Within RPA@r2SCAN, Sc$_2$Mg$_2$N$_2$SO (I4/mmm) (remark: doubtful: the cell and its end members may not have kept one structure) is found to have an energy of mixing from MgScNO and MgScNS in the P4/mmm structure of 51.78 meV/atom.